rock-salt scandium mononitride, neutral interstitial C, scandium-rich, 32 atoms/cell / DFT (PBEsol) / energy of formation 5.2 eV
Si2CGe in No. 160, neutral Ge-site vacancy (site 2 of 2), pure-element reservoirs, 32-atom supercell / PET-OMat-S (machine-learned potential) / energy of formation -0.4 eV
rock-salt magnesium sulphide in No. 225, neutral interstitial S, magnesium-rich, 32 atoms/cell / DFT (r2SCAN) (remark: doubtful: the cell, or its vacuum, may be too small for this result) / energy of formation 6.1 eV
KSbP2S7 in C2, neutral P vacancy, 33-atom cell, from the pure elements / r2SCAN+rVV10 (remark: doubtful: it includes the strain energy of another functional's geometry) / energy of formation 2.2 eV
NaZn13 in No. 226, neutral Zn-site vacancy (12-fold site), zinc-rich, 28 atoms/cell / PBE+D3 (remark: doubtful: it includes the strain energy of another functional's geometry) / energy of formation 0.1 eV
Ca3PCl3 in Pm-3m, neutral Ca vacancy, 28-atom cell, from the pure elements / MACE-MPA-0 (machine-learned potential) / energy of formation 3.3 eV
In2Ga3AlSb6 in No. 1, neutral In-site vacancy (site 2 of 2), pure-element reservoirs, 24-atom supercell / DFT (PBE) (remark: doubtful) / energy of formation 2.0 eV
In4GaP3As2 in Cm, neutral P-on-As antisite (site 2 of 2), 30-atom cell, from the pure elements / PET-OMat-S (machine-learned potential) / energy of formation 0.0 eV
InGaNAs in P3m1, neutral N vacancy, 36-atom cell, from the pure elements / DFT (LDA) (remark: doubtful: it includes the strain energy of another functional's geometry) / energy of formation 1.5 eV
ordered SnS1.5Te0.5 in No. 156, neutral S-site vacancy (site 1 of 3), pure-element reservoirs, 24-atom supercell / PET-OMAD-S (machine-learned potential) (remark: doubtful: it includes the strain energy of another functional's geometry) / energy of formation 1.6 eV
Mg3PAs in No. 25, neutral Mg-site vacancy (site 1 of 3), pure-element reservoirs, 30-atom supercell / DFT (PBEsol) / energy of formation 2.5 eV
HfTaSi2 in No. 123, neutral Hf-on-Ta antisite, pure-element reservoirs, 32-atom supercell / DFT (PBEsol) / energy of formation -1.1 eV
TiSi3C4 in No. 160, neutral interstitial H, pure-element reservoirs, 32-atom supercell / PET-OMat-S (machine-learned potential) / energy of formation 0.1 eV
tungsten phosphide in No. 187, neutral P-on-W antisite, phosphorus-rich, 36 atoms/cell / PET-MAD-S 1.6 (machine-learned potential) / energy of formation 2.1 eV
MgZnO2 in Cm, neutral Mg vacancy (site 1 of 3), 24-atom cell, from the pure elements / SevenNet-l3i5+D3(BJ) (machine-learned potential) / energy of formation 8.3 eV
TaWMoP3 in No. 156, neutral Ta-on-W antisite, pure-element reservoirs, 24-atom supercell / SevenNet-l3i5 (machine-learned potential) / energy of formation -1.1 eV
HfZr2TiO8 in P-42m, neutral Zr vacancy, 24-atom cell, from the pure elements / SevenNet-0 (machine-learned potential) / energy of formation 15.6 eV
MgZnGeO4 in I212121, neutral Mg vacancy, 28-atom cell, from the pure elements / DFT (PBE) / energy of formation 8.9 eV
In2GaAs2Sb in No. 156, neutral Sb-site vacancy, pure-element reservoirs, 24-atom supercell / PBE+D3(BJ) / energy of formation 1.3 eV
Ga4TeSeS2 in R3m, neutral S-on-Se antisite, 32-atom cell, from the pure elements / PBE+D3 (remark: doubtful: it includes the strain energy of another functional's geometry) / energy of formation -0.3 eV
HfZr2TiSi4 in No. 6, neutral Si-site vacancy (site 1 of 4), pure-element reservoirs, 32-atom supercell / PET-OMAD-S (machine-learned potential) / energy of formation 2.4 eV
ordered Si2.25Ge0.75N4 in No. 1, neutral N-site vacancy (site 7 of 16), pure-element reservoirs, 28-atom supercell / DFT (PBEsol) (remark: doubtful: it includes the strain energy of another functional's geometry) / energy of formation 4.3 eV
C15 ZrMo2 in No. 227, neutral Mo-on-Zr antisite, zirconium-rich, 24 atoms/cell / PET-MAD-S 1.6 (machine-learned potential) / energy of formation 1.5 eV
Ga2Al2GeO8 in No. 12, neutral interstitial O, pure-element reservoirs, 39-atom supercell / DFT (LDA) (remark: doubtful: it includes the strain energy of another functional's geometry) / energy of formation 1.9 eV